First-principles data

Formula, Space group, Theory, Field gradient Vzz (Rb) [×10²¹ V/m²], Field gradient's asymmetry (Rb), Quadrupole coupling size (Rb) [MHz], Highest NQR line (Rb) [MHz], Field gradient Vzz (Cd) [×10²¹ V/m²], Field gradient's asymmetry (Cd)
RbCd2F5, Immm, r²SCAN, -4.87, 0.35, 15.7, 8.02, -3.56, 0.14